DFT results

Compound & System & Method & Remark & Isotropic ¹¹⁵In hyperfine coupling [MHz] & Principal ¹¹⁵In hyperfine value (smallest in size) [MHz] & Principal ¹¹⁵In hyperfine value (middle in size) [MHz] & Principal ¹¹⁵In hyperfine value (largest in size) [MHz] \\
\hline
low-density a-InGaZnO4 model with ρ = 5.24 g·cm⁻³ & In atom (neighbours O at 2.07, 2.10, 2.14 and 2.14 Å; nearest metal In at 3.15 Å; 4.55 Å from the defect) at an O vacancy (charge +1; the missing O was bonded to 2 Ga and 1 Zn; nearest metals Zn at 1.8 Å, Ga at 1.8 Å, Ga at 2.8 Å, Ga at 3.7 Å and In at 3.9 Å) & HSE06 on r2SCAN geometries & not checked against measurements; a learned potential made the glass; this method's Ga and In couplings were 30 to 70% too small in two measured radicals; the isotropic part lacks core polarization; this form is never the stable one in HSE06 & 116 & 114 & 114 & 121 \\